Simulation summary

Formula	Space group	System	Theory	Remark	Result
lone manganese (Mn) atom on free-standing pristine graphene, lattice stretched 2% in both in-plane directions	-	where it lands	r2SCAN+rVV10	this method missed its lab check	distance from the sheet's mid-plane 2.03 Å
monoclinic ZrO₂	P2₁/c, #14	La-La pair (La_Zr–La_Zr), charge -1, spin 1/2, about C1 symmetry, nucleus: O with 2 Zr at 2.09 to 2.15 Å and 2 La at 2.39 to 2.40 Å, 2.52 Å from the atom with the most spin	PBEsol on HSE06 geometries	this charge is never the stable one; the sign means little, as η is near 1	eQV_zz/h at the ¹⁷O nucleus -1.27 MHz
interstitial Li in amorphous Ta₄₀W₃₅Si₂₅	-	relaxed from the largest voids, mean over sites	r²SCAN	a learned potential made the glass	q_Bader(Li) at the energy minimum 0.79 e; Bader volume of Li at its equilibrium site 2.6 Å3; local magnetic moment of Li in the relaxed position 0 μ_B; equilibrium distance between Li and the closest atom 2.25 Å
W on Cu's site in amorphous Cu50Zr50	-	mean over sites	RPBE on r2SCAN geometries	not checked against measurements; a learned potential made the glass; only 1 site gave a value; sites were chosen for an easy hop of the host's atom	energy barrier for hopping into an adjacent Cu vacancy 0.36 eV